gas-phase dissociation nHexNH2 → CH3CH2CH2CH2CH2CH2NH + H, parent molecule: hexylamine by r²SCAN-D4//ωB97X-D3(BJ) (remark: not checked against measurements) → D_0 3.99 eV
short-circuited NbN(111)/Pca2_1-HfO₂(001)/NbN(111) heterostructure with each electrode terminated by its N plane, 8 cation layers thick, rock-salt NbN strained to match the film, abrupt interfaces, single domain, polarization referenced to cubic fluorite, layers numbered from the interface the polarization points away from by r²SCAN+rVV10 (remark: not checked against measurements; an electrode reconstructed) → polar cation–anion offset (out of plane, cation plane no. 2) 0.31 Å, polar cation–anion offset (out of plane, cation plane no. 3) 0.33 Å, polar cation–anion offset (out of plane, cation plane no. 4) 0.34 Å, polar cation–anion offset (out of plane, cation plane no. 5) 0.34 Å, polar cation–anion offset (out of plane, cation plane no. 6) 0.36 Å, polar cation–anion offset (out of plane, cation plane no. 7) 0.37 Å